Computed values

| crystal | system | method | remark | Si 2p core-level shift relative to the perfect crystal [eV] | initial-state term of ΔEB(Si 2p) (defective minus perfect crystal) [eV] | core-hole screening component of the silicon 2p XPS chemical shift vs. the defect-free crystal [eV] |
|---|---|---|---|---|---|---|
| c-elemental silicon | substitutional selenium impurity (SeSi), charge 0, atom: Si with 3 Si at 2.34 Å and 1 Se at 2.51 Å, 2.5 Å from the defect | r2SCAN ΔSCF | such values missed their lab check; one k-point can split like atoms by about 0.3 eV; the frozen core may make Si's shifts 10 to 20% too large | 0.22 | 0.66 | -0.44 |